At the SCAN level, Ba substituting for Ca in Ca2Rh3Pt (space group R-3m) (1 in 8) (remark: doubtful: it includes the strain energy of another functional's geometry) shows a ΔE$_{sub}$ of 1.3 eV.

At the rVV10 level, Pt substituting for Se (site 1 of 3) in HfSe3 (space group P21/m) (1 in 24) shows a ΔE$_{sub}$ of 1.0 eV.

According to MACE-MPA-0 (machine-learned potential), Cd substituting for La in T′-La2CuO4 (space group I4/mmm) (1 in 10) has a ΔE$_{sub}$ of 7.7 eV.

At the HSE06 level, Ti substituting for Y (site 1 of 3) in Y6NiI10 (space group P-1) (1 in 12) (remark: doubtful: it includes the strain energy of another functional's geometry) shows a ΔE$_{sub}$ of 1.6 eV.

According to SevenNet-l3i5 (machine-learned potential), a Be$_{Mg}$ center in AlB2-type magnesium diboride (1-in-24 replacement) has a ΔE$_{sub}$ of 0.8 eV.

According to PBEsol, a Re$_{Ca}$ center in cubic pyrochlore calcium pyrotantalate (1-in-8 replacement) has a ΔE$_{sub}$ of 9.0 eV.

According to HSE06, Nb substituting for Ta in Ta2Mo9 (space group P-1) (1 in 6) (remark: doubtful: it includes the strain energy of another functional's geometry) has a ΔE$_{sub}$ of 0.2 eV.

At the WC level, a Pb$_{Al}$ center in orthorhombic gallium aluminum antimonide Ga$_3$AlSb$_4$ (space group C222$_1$, No. 20) (1-in-4 replacement) (remark: doubtful: it includes the strain energy of another functional's geometry) shows a ΔE$_{sub}$ of 1.3 eV.